{"formula": "Cd3Al2GaAs3Se3", "sg": "Cm, #8", "xc": "OFR2", "computed electronic band gap [eV]": 1.1}
{"formula": "Pt8In", "sg": "I4/mmm, #139", "case": "(100) surface, slab thickness = 8.4 Å", "xc": "r2SCAN", "nearest-neighbor distance averaged over all atoms [angstrom]": 2.705, "distance between the top and bottom atomic planes of the slab [angstrom]": 6.917, "minimum atomic pair distance r_min [angstrom]": 2.690}
{"formula": "CsTlF2", "sg": "C2/m, #12", "case": "(001) surface, slab thickness = 16.2 Å", "xc": "r2SCAN", "surface energy per unit area [J m⁻²]": 0.2}
{"formula": "Al6BP7", "sg": "R3m, #160", "xc": "LDA", "computed max. energy gap near EF [eV]": 1.075, "computed occupied-unoccupied gap [eV]": 1.075}
{"formula": "Sn2Ge3Si3", "sg": "Amm2", "xc": "PBEsol", "computed occupied-unoccupied gap [eV]": 0.000}
{"formula": "Ge9Si2C", "sg": "P3m1", "case": "P substituting for Si (site 2 of 2), 1 in 6", "xc": "r2SCAN", "cell length a [angstrom]": 3.858, "lattice parameter c [angstrom]": 19.09, "average of the 4 shortest interatomic distances from the doping site [angstrom]": 2.389, "relative change in volume per atom [%]": -0.017}
{"formula": "LiGaO2", "sg": "I-42d", "case": "(110) surface, 4.7 Å film", "xc": "HISS", "E_vac − E_CBM [eV]": 2.6}
{"formula": "Ca3InN3", "sg": "Cmcm", "case": "(001) surface, 10.0 Å film", "xc": "HISS", "computed smallest direct gap [eV]": 1.536}